Computed values

## ordered Sc0.25Al0.25In0.5N (P2/m)
PBE results
lowest zone-center optical phonon frequency (negative if imaginary): 117.3 1/cm

## LuTaO4 (P-4m2), at 6 GPa
PBE0@PBE results
calculated min. direct gap: 5.911 eV

## ErNbO4 (I-4m2)
PBEsol results
V/N: 14 Å³/atom

## ZnNaP (P4/nmm)
HSEsol results
calculated min. direct gap: 1.746 eV

## ordered NaTa0.5Nb0.5O3 (R-3)
HSE06@PBE results
calculated min. direct gap: 4.117 eV

## ordered MoS1.5Se0.5 (P3m1), under +1.2% shear between [11-20] and [0001]
LDA results
calculated min. direct gap: 1.408 eV

## InB7P8 (Pmm2)
r2SCAN+D3(BJ) results
V/N: 17 Å³/atom

## ordered Zr0.5Ti0.5Se2 (P-4m2)
PBE results
DOS near EF (about ±0.2 eV): 0.117 states/eV per atom

## Ta3ZrC4 (Pmm2)
PBE results
V/N: 12 Å³/atom

## GaKSe2 (I-42d), (001) in-plane biaxial strain of +2.4%
PBEsol results
elastic strain energy: 5.311 meV/atom
avg. in-plane stress (+ = tension): 1.297 GPa

## SrAl2Si2 (P-3m1)
RPBE results
V/N: 23 Å³/atom

## SnCo2Ag (Pmm2)
PBEsol results
V/N: 14 Å³/atom

## MgSrOS (R3m), under 8 GPa
HSE06@PBE results
calculated band gap: 3.5 eV

## GeSiO4 (Cmmm), at 8 GPa
GLLB-SC results
effective mass of electrons: 0.39 m0

## L10 ZnPt, (001) in-plane biaxial strain of +2%
PBE results
remark: doubtful
elastic strain energy: 4.176 meV/atom

## Rb2AgInCl6 double perovskite (Fm-3m), -1.5% biaxial strain in the (001) plane
r2SCAN results
density: 3.638 g/cc
average nearest-neighbor distance: 2.747 angstrom
minimum distance from Rb to its nearest neighbors: 3.626 angstrom
first-shell Rb bond distance (max.): 3.675 angstrom
ε⊥ (normal to the (001) plane): 1.231 %